DFT results

MoBr4 on Zn/Mo(110) at an Zn precoverage of 14.3 atoms/nm², simulation cell of 1.12 nm² in the surface plane by rev-vdW-DF2 (remark: this method missed its lab check on clean surfaces; an adsorbed state may be short-lived; it may split as it lands) → change in adsorption energy from the clean surface (positive if weaker) 4.03 eV